monoclinic CuAl (001) on cubic CsH (100) was studied in r²SCAN+rVV10 (remark: this method failed a lab check: work of separation), where its work of separation equals 0.93 J/m².
Within r²SCAN+rVV10, CrB-type NiB (110) on cubic Y₂Ti₂O₇ (110) (remark: this method failed a lab check: work of separation) is found to have a work of separation of 1.27 J/m².